Calculations on In<sub>2</sub>VAsSe<sub>6</sub> [Pc, no. 7] with r2SCAN+rVV10 yield a calculated band gap of 0.2 eV.
With r2SCAN+rVV10, we obtain for Hg<sub>2</sub>GeBi<sub>4</sub> [R3m, no. 160] a calculated band gap of 0.0 eV.
With r2SCAN+rVV10, we obtain for AlSi5B23 [P1] a calculated band gap of 1.3 eV.
Calculations on elemental barium (Ba) [Im-3m, no. 229] (spin-paired calculation) with r²SCAN yield a calculated band gap of 0.0 eV. As measured, Ba (bcc, Im-3m) has a band gap of 0 eV (a metal, no gap).
Calculations on Zn<sub>2</sub>OSe [P3, no. 143] with r2SCAN+rVV10 yield a calculated band gap of 0.7 eV.
Calculations on O4 Re1 Ti1 [C2/m, monoclinic] with r²SCAN yield a calculated band gap of 0.1 eV.
Calculations on Ba4Mn2TaSbO11F [Cmc21] with HSE yield a calculated band gap of 1.4 eV.
Calculations on Dy1 F6 K3 [P3m1, trigonal] with HSE (remark: 4f levels left out) yield a calculated band gap of 6.9 eV.
With r²SCAN, we obtain for Ba2CrRuO6 [P-6m2] a calculated band gap of 0.8 eV.
Calculations on ZnSnSiO<sub>5</sub> [Pnma, no. 62] with r2SCAN+rVV10 yield a calculated band gap of 3.4 eV.
Calculations on Mn<sub>3</sub>RuSi [P4/nmm, no. 129] with r²SCAN yield a calculated band gap of 0.0 eV.
With HSE06 with spin-orbit coupling, we obtain for NaLiCdSiSe<sub>4</sub> [Pc, no. 7] a calculated band gap of 3.2 eV.
Calculations on diarsenic triselenide (As<sub>2</sub>Se<sub>3</sub>) [Pbcn, no. 60] with HSE yield a calculated band gap of 2.3 eV. In the lab, As2Se3 (phase not stated) shows an optical gap of 1.78 eV (single crystal, 298 K, photon energy where absorption coefficient is 100 cm-1).
With r²SCAN, we obtain for Si3B22C4 [Cm] a calculated band gap of 1.7 eV.
With r²SCAN, we obtain for MoSi<sub>3</sub> [Pbcm, no. 57] a calculated band gap of 0.0 eV.
With HSE, we obtain for LaOsO<sub>4</sub> [Cmc2<sub>1</sub>, no. 36] a calculated band gap of 2.1 eV.